Simulation summary

Hf3TeSe [P4/mmm]
functional: r2SCAN+rVV10
volume: 22.8 Å³ per atom

monoclinic ReTl7P8O16F16 [#12]
functional: r2SCAN+rVV10
volume: 16.2 Å³ per atom

Ba7Ti8O24 [Pm-3m]
functional: r2SCAN+rVV10
volume: 12.8 Å³ per atom

Hf8Ge8Sb8H [Pmm2], no spin
functional: r2SCAN+rVV10
volume: 19.8 Å³ per atom

monoclinic MoNbAs2S4 [#14]
functional: r²SCAN
volume: 20.9 Å³ per atom

orthorhombic BeMg3S4 [#31]
functional: HSE06
volume: 20.4 Å³ per atom

tetragonal Al2TiSi [#131]
functional: r²SCAN
volume: 14.6 Å³ per atom

monoclinic ThTb6Se8 [#12]
functional: r²SCAN
volume: 25.1 Å³ per atom